Simulation summary

strontium orthogermanate (#70) / r²SCAN / bulk modulus 87 GPa